{"compound": "Zn3Mg3S2Se4", "space_group": "No. 8", "system": "under uniaxial strain of +2% in the [010] direction, other dimensions fixed", "method": "DFT-r2SCAN", "remark": "without LO-TO splitting", "highest zone-center phonon [cm⁻¹]": 339}
{"compound": "Rb2SeSO5", "space_group": "P1", "method": "MACE-MPA-0 (machine-learned potential)", "remark": "without LO-TO splitting", "highest zone-center phonon [cm⁻¹]": 1015}
{"compound": "CdKP", "space_group": "No. 194", "method": "PBEsol+D3(BJ)", "remark": "without LO-TO splitting", "highest zone-center phonon [cm⁻¹]": 296}
{"compound": "RbLa2NaTe4", "space_group": "No. 10", "method": "B3LYP", "remark": "without LO-TO splitting", "highest zone-center phonon [cm⁻¹]": 145}